crystal  symmetry  system  observed  theory  remark  result
orthorhombic titanium disilicide  Fddd  (100) face, axes: 4.8 × 8.3 × 8.5 Å  TiSi2 (Fddd): work function 4.1 eV  r²SCAN+rVV10//rev-vdW-DF2  not checked against measurements  electron work function 3.97 eV
amorphous InGaZnO₄ with a low mass density of 4.75 g cm⁻³  -  O atom (bonded to 2 In and 2 Zn; 3.02 Å from the defect) at an O vacancy holding one H (charge +1; as H on metal; the missing O was bonded to 2 In, 1 Ga and 1 Zn; nearest metals Ga at 2.0 Å, In at 2.0 Å, In at 2.5 Å, Zn at 2.8 Å and Zn at 3.5 Å)  -  HSE06 on r²SCAN geometries  such values missed their lab check; a learned potential made the glass  C_Q(¹⁷O) -2.31 MHz
beta-gallium sesquioxide  -  missing Ga atom (v_Ga), charge 0, spin 1/2, on the Ga site with 4 O at a mean 1.84 Å, about C1 symmetry, nucleus: Ga with 6 O at 1.92 to 2.20 Å, 2.2 Å from the atom with the most spin  -  r²SCAN on HSE06 geometries  this charge is never the stable one; the isotropic part lacks core polarization; in a test radical the isotropic part was over 25% off the all-electron value  ⁶⁹Ga isotropic hyperfine coupling -20.8 MHz; dipolar hyperfine coupling T(⁶⁹Ga) (A∥ = A_iso + 2T) 0.40 MHz
a shorted capacitor of polar (Pca21) ZrO2 (001) between Rh(111) electrodes  -  8 cation planes thick, fcc Rh strained to fit the film, abrupt single-domain model, polarization counted from cubic fluorite  -  r²SCAN+rVV10  not checked against measurements  zero-field out-of-plane polarisation of the structure at the film centre, referenced to the cubic fluorite phase 61.1 μC/cm²; mid-film electric displacement 62.1 μC/cm²; out-of-plane strain at the film center relative to bulk with the same in-plane lattice parameters -0.4 %; bulk ⟨Δz⟩ (mean out-of-plane polar cation–anion offset) 0.29 angstrom
monoclinic YAl₃N₄  Cm  substitutional Mo impurity at the Al site (Mo_Al), ordered compound, not a random alloy, Wyckoff site 2a, 4 × N at d_avg = 1.95 Å  -  HSE06 hybrid DFT  less sure for a partly filled d or f shell; the host's gap may be too narrow  (0/1-) defect level above the top of the valence band 3.46 eV; (0/1-) defect level below the bottom of the conduction band 0.28 eV
HfO₂ (Pca2₁) doped with Ti at 6.25% of the cation sublattice  -  Hf₃₀Ti₂O₆₄ SQS (one configuration), (111) film strained biaxially by +2%, collective polarization reversal, o-t-o path  -  r²SCAN+rVV10  the tetragonal structure is distorted  mean anion–cation relative displacement 0.511 angstrom; average dynamical charge per anion along the switching path -1.93 e
TiAl3  I4/mmm  slip by [1-10] on (112), between atomic planes 2.29 Å apart  -  RPBE on r²SCAN geometries  not checked against measurements  γ_usf, relaxed parallel as well as perpendicular to the slip plane 666 mJ/m²
single NbOBr₂ sheet adopting the NbOI₂ crystal structure  -  subjected to +2% biaxial strain, after structural optimization of a polar input geometry  -  PBEsol with spin-orbit coupling  not checked against measurements  valence band maximum relative to the vacuum above (at X) -5.572 eV; energy of the conduction band bottom at Y with the top-side vacuum level set to zero -4.683 eV
4H-carborundum  P6₃mc  C–Ti defect pair (C_Si–Ti_Si), 4H polytype, charge 0, C1 symmetry, local vibrational mode: the highest of 5 found about its light atoms, mostly of atoms other than the defect's C, in a phonon gap  -  PBEsol at r²SCAN's lattice  its lab check passed, but had no case like this; the defect has a further local mode, which wasn't calculated  harmonic vibrational frequency 720 1/cm
Ni2Si  Pnma  free-standing 0.18 nm thick (010) film, 1 atomic layer  -  r2SCAN meta-GGA  magnetic here, unlike the bulk, perhaps spuriously  largest local magnetic moment on any atom 0.80 μ_B; minimum atomic magnetic moment m_min (negative when opposite to the largest moment) -0.06 μ_B; signed sum of atomic magnetic moments in the 6-atom cell 1.44 μ_B
HfO2  Pca21  C on O's site, charge -1, spin 1/2, on the O site with 4 Hf at a mean 2.18 Å, about C1 symmetry, nucleus: O with 4 Hf at 2.14 to 2.25 Å, 2.52 Å from the atom with the most spin  -  r²SCAN on HSE06 geometries  the electron may be partly the host's own; in a test radical the isotropic part was over 25% off the all-electron value  isotropic hyperfine interaction with the oxygen-17 nucleus -32.8 MHz; ¹⁷O axial hyperfine parameter b with A∥ = a + 2b -10.1 MHz
gas-phase dissociative ionization e⁻ + AcOtBu → (CH3)3COC(O)CH2⁺ (rearranged) + H + 2 e⁻  -  parent molecule: tert-butyl acetate  -  B2GP-PLYP-D3(BJ)//ωB97X-D3(BJ)  this method's mean absolute error is over its lab check's limit  thermochemical threshold Eth(0 K) 12.00 eV